{"formula": "AuGa₂", "sg": "Fm3̄m", "xc": "RPBE", "density of states within about 0.2 eV of the Fermi energy [states/eV per atom]": 0.298, "mean magnitude of the group velocity on the Fermi surface [10⁵ m/s]": 11.36}
{"formula": "Ni3In2S2", "sg": "R-3m", "xc": "DFT-PBEsol", "density of states within about 0.2 eV of the Fermi energy [states/eV per atom]": 0.468}